First-principles data

compound & space group & system & method & longitudinal acoustic velocity (polycrystalline average) [km s⁻¹] & transverse elastic wave velocity in the polycrystal [km s⁻¹] & Debye temperature from elastic constants [K] & experiment \\
\hline
Rb2SeBr6 & Fm-3m, cubic & lattice parameters set to K2SeBr6 values & PET-OMAD-S (machine-learned potential) & 2.525 & 1.385 & 146.7 & - \\
Li2LaAl intermetallic & Fm-3m, cubic & - & MACE-MPA-0 (machine-learned potential) & 5.145 & 3.028 & 362.0 & - \\
tin telluride (SnTe) & Pm-3m, cubic & - & DFT (r2SCAN) & 2.789 & 1.154 & 126.0 & SnTe (Fm-3m): longitudinal speed of sound 3005 m/s, or 3.005 km/s, transverse speed of sound 1750 m/s (ultrasonic pulse echo); SnTe (rock salt, Fm-3m): Debye temperature 150 K (300 K) \\
cubic RbCdF3 & Pm-3m & - & LDA+U & 4.614 & 2.267 & 298.5 & longitudinal speed of sound 4.387 km/s (perovskite (cubic), 298 K, Hill average from single-crystal constants, ultrasonic pulse), transverse speed of sound 2.274 km/s (perovskite (cubic), 298 K, Hill average from single-crystal constants, ultrasonic pulse), Debye temperature 294.5 K (perovskite (cubic), 298 K, from elastic constants, from room-temperature elastic constants, Hill average) \\
FeSi-type ruthenium monosilicide & P2_13, cubic & - & PET-MAD-S 1.6 (machine-learned potential) & 5.589 & 2.924 & 412.9 & - \\
zincblende mercury telluride & - & - & DFT-PBEsol & 2.771 & 1.329 & 136.6 & longitudinal speed of sound 2.76 km/s (298 K), Debye temperature 147.5 K (calorimetric, limit T to 0 K) \\
galena (lead sulfide) & Fm-3m, cubic & - & MS2 & 3.667 & 2.054 & 229.2 & longitudinal speed of sound 3.45 km/s (300 K, ultrasonic pulse-echo), transverse speed of sound 1910 m/s (NaCl type), Debye temperature 227 K (200 K, calorimetric) \\
gallium phosphide (GaP) & R-3m, rhombohedral & - & DFT-PBE & 5.845 & 3.543 & 422.6 & GaP (F-43m): longitudinal speed of sound 6.32 km/s (298 K), transverse speed of sound 3.75 km/s; GaP (sphalerite, F-43m): Debye temperature 446 K \\
Lu3InS4 (lutetium indium sulfide) & Pm-3m, cubic & - & SevenNet-0 (machine-learned potential) & 3.656 & 1.550 & 190.7 & - \\
W4AlS8 (tungsten aluminum sulfide) & F-43m, cubic & - & PET-OMat-S (machine-learned potential) & 4.500 & 2.377 & 301.6 & - \\
Mg2Pb & Fm-3m & - & AM05 & 3.758 & 2.161 & 237.8 & Debye temperature 274 K \\
Fe2Co21B6 (iron cobalt boride) & Fm-3m, cubic & - & MACE-MPA-0 (machine-learned potential) & 6.724 & 3.650 & 566.4 & - \\